cleavage of one H atom from adsorbed CH₃CH₂CHC to form CH₃CHCHC* and H* on the Sc/Si termination of ScSi(010) (axes chosen so that c < a < b); harmonic transition-state theory on optB88-vdW//rev-vdW-DF2 (remark: the same calculation in rev-vdW-DF2 missed its lab check on barriers; the program warned about an electronic state); log₁₀ of the forward rate constant k_f (s⁻¹) at 200 °C 5.7; log₁₀ of the forward rate constant k_f (s⁻¹) at 300 °C 7.0; log₁₀ of the forward rate constant k_f (s⁻¹) at 400 °C 7.9; log₁₀(k_−1/s⁻¹), reverse step, per site with θ = 1 for each reacting adsorbate, T = 300 °C 5.0
bond-breaking step that turns adsorbed CH₃N(CH₂)CH₃ into adsorbed CH₃N(CH)CH₃ plus hydrogen adatom on Al/Co-terminated CoAl(110); harmonic transition-state theory on optB88-vdW//rev-vdW-DF2 (remark: the same calculation in rev-vdW-DF2 missed its lab check on barriers); log₁₀ of the forward rate constant k_f (s⁻¹) at 200 °C 11.3; log₁₀ of the forward rate constant k_f (s⁻¹) at 300 °C 11.7; log₁₀ of the forward rate constant k_f (s⁻¹) at 400 °C 11.9; log₁₀(k_−1/s⁻¹), reverse step, per site with θ = 1 for each reacting adsorbate, T = 300 °C 7.7
carbon-depositing step CH₂C* → CH₂* + C* on the (211) face of rhodium; harmonic transition-state theory on RPBE//rev-vdW-DF2; log₁₀ of the forward rate constant k_f (s⁻¹) at 200 °C 0.0; log₁₀ of the forward rate constant k_f (s⁻¹) at 300 °C 2.3; log₁₀ of the forward rate constant k_f (s⁻¹) at 400 °C 3.9; log₁₀(k_−1/s⁻¹), reverse step, per site with θ = 1 for each reacting adsorbate, T = 300 °C 1.0
Mo(321): cyclo[C(CHCH₂)CHCHCHCHCH]* → cyclo[C(CHCH)CHCHCHCHCH]* + H*; harmonic transition-state theory on r²SCAN+rVV10//rev-vdW-DF2 (remark: the same calculation in rev-vdW-DF2 missed its lab check on barriers); log₁₀ of the forward rate constant k_f (s⁻¹) at 200 °C 5.8; log₁₀ of the forward rate constant k_f (s⁻¹) at 300 °C 7.2; log₁₀ of the forward rate constant k_f (s⁻¹) at 400 °C 8.1; log₁₀(k_−1/s⁻¹), reverse step, per site with θ = 1 for each reacting adsorbate, T = 300 °C 2.8; log₁₀ of the surface reaction probability per collision from the gas phase at 300 °C 0.0